With r2SCAN, we obtain for YbZrO3 (R-3) a formation energy from the elements of -3.54 eV/atom.